Computed values

PBE0-D3(BJ)//ωB97X-D3(BJ) run on homogeneous gas reaction in which WO(CH3)3F and Al(CH3)3 swap ligands to yield WO(CH3)4 and Al(CH3)2F (remark: not checked against measurements) finished: ΔH_rxn at 298 K = 0.6 kJ/mol
HSE06 on r2SCAN geometries run on amorphous Ga-Zn oxide (Ga:Zn = 1:2), Ga atom (neighbours O at 1.83, 1.86, 1.88 and 1.89 Å; nearest metal Ga at 2.71 Å; 2.32 Å from the defect) at an O vacancy holding one H (charge 0; as H on metal; the missing O was bonded to 3 Ga; nearest metals Ga at 1.7 Å, Ga at 1.9 Å, Ga at 2.3 Å, Zn at 3.4 Å and Zn at 3.7 Å) (remark: a learned potential made the glass; it may ionize in a larger cell; this form is never the stable one in HSE06) finished: atomic s spin population ρs in the PAW sphere = 0.005 electrons, α minus β p-electron population in the atom's PAW sphere = 0.005 electrons, net spin of d character in the atom's projector augmented-wave sphere = 0.003 electrons
LAK on r2SCAN geometries run on α-Ga2O3 (R-3c) with W/(W+Ga) = 3.12% (1.3×10²¹ cm⁻³), periodic array of neutral dopants, at the undoped r2SCAN lattice, site symmetry 3, no spin-orbit coupling (remark: not checked against measurements) finished: relative conduction band velocity at EF assuming one electron per dopant (doped over undoped, with the dopant-array band-folding correction) = 0.99, unfolded conduction-band spectral weight at the Fermi level expected for one electron per dopant = 98 %, W character of the conduction band at the Fermi level corresponding to one electron per dopant = 0.7 %, conduction-band character from the original atom on the dopant site before substitution, at the one-electron-per-dopant Fermi level = 1.7 %
PBEsol ΔSCF on HSE06 geometries run on Si4O5N2/Si(001), Si atom (bonded to 1 F at 1.62 Å, 1 O at 1.62 Å and 2 Si at 2.32 to 2.35 Å; bonded to the added F; 1.1 Å into the Si from the interface) at a regular Si-Si bond with added F (charge 0; spin moment 1 μB; 0.9 Å into the Si from the interface) in a stack (remark: atoms' shifts narrowly missed their lab check; one small model of the interface; a bond of the stack has broken; the frozen core made Si's shifts 12% too large in test molecules) finished: Si 2p core-level shift in the initial-state approximation, with respect to the same atom in the absence of the defect = 0.37 eV, final-state contribution to the Si 2p core-level shift relative to the same atom without the defect = 0.40 eV
PBEsol on HSE06 geometries run on diamond cubic Si [Fd-3m], Pt on Si's site next to Zn on Si's site, charge -1, spin 1/2, about Cs symmetry, nucleus: Si with 1 Pt at 2.34 Å and 3 Si at 2.35 to 2.36 Å, 2.34 Å from the atom with the most spin (remark: sensitive to the k-mesh) finished: spin density integrated over the atom's Voronoi cell = 0.078 electrons
r2SCAN+rVV10 run on amorphous SiC:H dielectric whose H atomic fraction is 42% (represented by Si40C44H60), reaction Si-C + HBr → Si-Br + H-C of one molecule with one Si-C bond, at one 1.88 Å bond picked as typical, with the attacked Si bonded to 3 C and 1 Si, and the leaving C to 2 H and 2 Si at angles of 101°, 113° and 116° to the bond, with the molecule beside it, before it reacts (remark: the glass is a bond-switching model) finished: partial charge of the attacked silicon from Bader analysis = 2.06 e, q_Bader(leaving C) = -1.44 e, Bader charge of the molecule-derived Br = -0.12 e, Bader charge on the transferred H atom = 0.13 e
LAK with a full core hole on r2SCAN geometries run on amorphous In-Ga-Zn oxide (In:Ga:Zn = 2:3:1), O atom (of a hydroxyl; neighbours Ga at 1.88 Å (which has 4 O), Ga at 1.95 Å (5 O); H at 1.011 Å; 1.01 Å from the defect) at interstitial H (charge +1; as a hydroxyl; nearest metals Ga at 2.3 Å, Ga at 2.5 Å, Ga at 2.5 Å, Ga at 2.9 Å and Zn at 3.0 Å), 1 eV broadening, energy scale calibrated to ZnO's measured peak (remark: not checked against measurements; a learned potential made the glass; includes a lasting rearrangement of the glass) finished: O K-edge absorption intensity at the top of peak 1 of 3 (as a cross section) = 0.61 Mb, cross section at the 2nd of 3 maxima in the O K-edge NEXAFS = 1.30 Mb, O K-edge absorption cross section at the 3rd of 3 peaks = 1.25 Mb
DLPNO-CCSD(T)/CBS//B3LYP-D4 plus ωB97M-V/SMD solvation run on the aqueous cleavage of the Si-C bond of Si(OH)3-CH3 (a cluster model of a low-k organosilicate) by HF, 4 further explicit waters, etchant at 1 mol/L, associative path (remark: this method missed its lab check) finished: relative Gibbs energy of the pre-reactive complex (25 °C, separated reactants as zero) = 26.0 kJ/mol, ΔG_TS1 vs. isolated reactants (Si–F bond making plus 2 H transfers, T = 25 °C) = 73.1 kJ/mol, relative Gibbs energy of the intermediate adduct (25 °C, separated reactants taken as zero) = 30.1 kJ/mol, ΔG(TS2) vs. separated reactants (Si–C scission, 4 H transfers, 25 °C) = 176.9 kJ/mol, Gibbs free energy change from the separated reactants to the product complex at 25 °C = -96.8 kJ/mol
harmonic transition-state theory on r2SCAN+rVV10//rev-vdW-DF2 run on the reaction MoI4* + H* → MoI3* + HI* on Mo(110) precovered with 10.7 H per nm², 1.12 nm² cell (remark: the same calculation in rev-vdW-DF2 missed its lab check on clean surfaces' barriers; it may split as it lands; the barrier may be too high, as the path starts above the reactants' lowest state; close to its periodic image, so may depend on the cell's size; only an estimate, as no saddle converged; may be too fast, as any rise to the separated fragments isn't counted) finished: log10 k_fwd (s⁻¹ per site, unit coverages) at 200 °C = -14.6, log10 k_fwd (s⁻¹ per site, unit coverages) at 300 °C = -9.7, log10 k_fwd (s⁻¹ per site, unit coverages) at 400 °C = -6.3
r2SCAN+rVV10 run on zero-bias junction of FE Hf0.5Zr0.5O2(001) (Pca2_1) with Ti-terminated TiN(111) on both sides, 8 cation planes thick, ordered alloy, rock-salt TiN strained to fit the film, abrupt single-domain model, polarization counted from cubic fluorite, with Mo in place of the metal of the electrode's first plane at its top interface, polarized toward the top interface (remark: not checked against measurements) finished: zero-field Pz of the mid-film structure (cubic fluorite reference) = 62.5 μC/cm², D (mid-film) = 65.1 μC/cm², out-of-plane strain at the film center relative to bulk with the same in-plane lattice parameters = -0.3 %, bulk ⟨Δz⟩ (mean out-of-plane polar cation–anion offset) = 0.29 Å
r²SCAN run on Be-doped InAlP2 (P-4m2, 1.4×10²¹ cm⁻³, 12.5% of Al sites substituted), ordered alloy, periodic array of neutral dopants, at the undoped r2SCAN lattice (remark: the same calculation in HSE06 missed its lab check) finished: SOC correction to m*_opt for the undoped host with rigid bands filled to the same hole density = 4 %
LDA on r2SCAN+rVV10 geometries run on slab model of the orthorhombic Pca21 ZrO2 (100) surface (free-standing, 6 cation layers), polar axis c, with 1 × (3 O replaced by 2 N) on each face per 26 Å² cell (remark: not checked against measurements; the bare film is only metastable) finished: formation energy from the clean slab per 2 N substituted for 3 O (NH3 consumed, H2O released, negative if exothermic) = 5.120 eV
r²SCAN run on 4H-silicon carbide, vanadium substituting for silicon, in its lowest form at each charge (remark: not checked against measurements) finished: relaxation volume at charge -1, Fermi level at the top of the valence band = 6.0 Å³, trace of the relaxation volume tensor for q = -1, EF at the CBM = 5.7 Å³, formation energy shift per percent of tensile biaxial (001) strain, q = -1, at EF = EV = -149 meV/%, strain derivative of the defect formation energy under uniaxial tension along [100], charge state -1, Fermi level at the VBM = -60 meV/%
rev-vdW-DF2 with HSE06 band edges run on zinc-blende ZnTe, K on Zn's site, with the pure elements as reservoirs (remark: not converged with the cell's size; not checked against measurements) finished: formation energy with the Fermi level at midgap = 0.62 eV, defect charge state q (EF at midgap) = -1 e
rev-vdW-DF2 run on Al(CH3)2Cl adsorbed on the Al-terminated Al3Ti(110) surface pre-covered by 6.4 I nm⁻², 1.4 nm² cell (remark: this method missed its lab check on clean surfaces; the surface itself rearranges; the layer rearranges into a lower form than its reference; an adsorbed state may be short-lived; an adsorbate has partly split; it binds differently on the clean surface) finished: adsorption energy penalty vs. the clean surface (positive = weaker binding) = 0.53 eV
GGA-PBEsol run on individual Sn atom on the (110) surface of Rh (remark: the same calculation in r2SCAN+rVV10 missed its lab check on barriers) finished: lowest-barrier direction's hop activation energy = 0.447 eV, activation energy for surface diffusion by hopping, second-lowest-barrier direction = 1.352 eV, Ea (exchange mechanism, adatom with surface atom) = 0.943 eV
r²SCAN run on amorphous Ga-Zn oxide (Ga:Zn = 5:1), O atom (bonded to 3 Ga; 3.51 Å from the defect) at interstitial H (charge +1; as a hydroxyl; nearest metals Ga at 2.4 Å, Zn at 2.5 Å, Zn at 2.5 Å, Ga at 2.6 Å and Ga at 2.8 Å) (remark: such values missed their lab check; a learned potential made the glass) finished: ¹⁷O C_Q = 4.35 MHz, ηQ = 0.42
r²SCAN run on amorphous In-Ga-Zn oxide (In:Ga:Zn = 2:1:2), 14 non-hydroxyl O atoms (those within 4 Å of the defect) at interstitial H (charge -1; as a hydroxyl; nearest metals Zn at 2.6 Å, In at 2.6 Å, In at 2.9 Å, In at 2.9 Å and In at 3.0 Å) (remark: not checked against measurements; a learned potential made the glass; it may ionize in a larger cell; metals trap two of the electrons, and in HSE06 such forms are almost never as stable as charge +1; without the cell's charged background, about 0.2 eV higher per unit of positive charge) finished: average initial-state O 1s core-level binding energy shift relative to the same atoms in the defect-free structure = -0.11 eV
r²SCAN run on wurtzite ZnO [P63mc], Bi on Zn's site, net spin 1 μB at charge +2 and 0 μB at charge +1 (remark: one charge would lose its carrier to a band; such energies were too low in their lab check) finished: photon energy of vertical emission on electron capture at charge +2, if radiative = 1.10 eV, E_abs for hole photoemission to the valence band from q = +2 (vertical) = 0.16 eV
scalar-relativistic CCSD(T) run on neutral Lu atom interacting with a neutral Hg atom in vacuum, lowest electronic state found, relative to the separate atoms (remark: not checked against measurements) finished: two-body interaction energy at 1.5 Å separation = 37.04 eV, two-body interaction energy at 1.6 Å separation = 25.30 eV, two-body interaction energy at 1.8 Å separation = 11.77 eV, two-body interaction energy at 2 Å separation = 5.373 eV, two-body interaction energy at 2.2 Å separation = 2.255 eV, two-body interaction energy at 2.4 Å separation = 0.746 eV
r2SCAN+rVV10 on rescaled r2SCAN geometries run on cobalt aluminide [Pm-3m], Ar at a vacancy trap on the Al sublattice, Ar next to 8 Co and 6 Al, including the vacancy's formation, Ar taken from Ar gas, removed Al referred to the pure element (remark: not checked against measurements; run without spin, though r2SCAN would give the crystal moments) finished: heat of solution without zero-point correction = 10.16 eV, energy of solution corrected for zero-point vibrations using r2SCAN frequencies = 10.19 eV
r²SCAN run on alpha-Al2O3 [R-3c], C on O's site next to interstitial Cu, charge 0, C1 symmetry, local vibrational mode: the highest of 2 finished: kinetic energy distribution (KED) fraction for the C atom in the defect = 0.78, fraction of the mode's kinetic energy on one Al atom 1.89 Å from the defect C atom = 0.07, fraction of the mode's kinetic energy on one Al atom 1.92 Å from the defect C atom = 0.04, tilt of the defect C atom's oscillation direction away from the c-axis = 46 degrees
PBEsol on r2SCAN+rVV10 geometries run on a shorted capacitor of wurtzite Al0.67Sc0.33N (0001) between Ti-ended TiN(111) electrodes, 8 cation planes thick, ordered alloy with zigzag chains of the rarer cation, rock-salt TiN strained to fit the film, abrupt single-domain model, polarized from bottom to top, with one added N atom in the layer of cation plane 2 from the bottom, one per 55 Å², neutral cell (remark: not checked against measurements; the electrode is strained by up to 5.6%) finished: formation energy of the added N, relative to N2 at 0 K, uncorrected = 1.45 eV
RPBE//rev-vdW-DF2 run on the reaction Ru(acac)3* → Ru(acac)2* + acac* on Al-terminated RuAl(100) precovered with 11.2 H per nm², 1.61 nm² cell, acac: acetylacetonate (remark: any barrier to entering the layer is left out) finished: ETS − E(gas-phase reactant) = -1.90 eV